Computed values

When Hf₅BN₃ (P3m1) is calculated with r²SCAN, the formation energy is -1.40 eV/atom.
We ran r²SCAN on GdBS₃ (Pna2₁) and found that its formation energy is -1.43 eV/atom.
We ran r²SCAN on Mg₃Os₂O₈ (C2/m) and found that its formation energy is -1.98 eV/atom.
When HfSn₂O₆ (P4₂/mnm) is calculated with r²SCAN, the formation energy is -2.48 eV/atom.
We ran r²SCAN on TiMnCo₂Sb₂ (I4̄2d) and found that its formation energy is -0.38 eV/atom.
When RaZn₇Sc₁₆O₃₂ (P4̄3m) is calculated with r²SCANh, the formation energy is -3.24 eV/atom.
When Ag2CdGeS4 (Pmn21) is calculated with r²SCAN, the formation energy is -0.45 eV/atom.
We ran r²SCAN+rVV10 on Pb5Bi4Te5 (Imm2) (no spin) and found that its formation energy is -0.32 eV/atom.
When Ba₂CaCu₂Si₂ (R3̄m) is calculated with r²SCAN+rVV10, the formation energy is -0.36 eV/atom.
When Ni6CdZnB4 (P6422) is calculated with r²SCAN, the formation energy is -0.22 eV/atom.
When YbSc₄O₆ (Cmcm) is calculated with PBEsol, the formation energy is -3.31 eV/atom.
When Ba2Sr4Hf3O10S2 (Cmce) is calculated with r²SCAN, the formation energy is -3.35 eV/atom.
We ran r²SCAN on Mn₅GaN₂ (Cmmm) and found that its formation energy is -0.43 eV/atom.
When Au₂Sn₃ (P6₃/mmc) is calculated with r²SCAN, the formation energy is -0.09 eV/atom.
Measurements on VO2 (II) find a formation enthalpy of -721 kJ/mol, or -2.49 eV/atom (298 K). We ran r²SCAN on vanadium dioxide (Pbca) and found that its formation energy is -2.61 eV/atom.
We ran HSE06 on AgCuSiS₃ (Cc) and found that its formation energy is -0.52 eV/atom.
When KRh3O6 (P63/m) is calculated with r²SCAN, the formation energy is -1.08 eV/atom.
We ran r²SCAN on Hf₃PdGe₃ (C2/m) and found that its formation energy is -0.70 eV/atom.
When AlV3O9 (C2/c) is calculated with r²SCAN, the formation energy is -2.65 eV/atom.
When Zr₆PtSb₂ (P6̄2m) is calculated with r²SCAN, the formation energy is -0.82 eV/atom.
We ran r²SCAN+rVV10 on Li10Ca2Te3Se4 (P-3m1) and found that its formation energy is -1.48 eV/atom.
We ran r²SCAN on MoPt2-type WPt₂ and found that its formation energy is -0.35 eV/atom.
We ran r²SCANh on Ti₈SbSi₁₅O₄₇F (P1) and found that its formation energy is -3.05 eV/atom.
When La4Si2AsO8Cl (P21/m) is calculated with r²SCAN+rVV10, the formation energy is -3.32 eV/atom.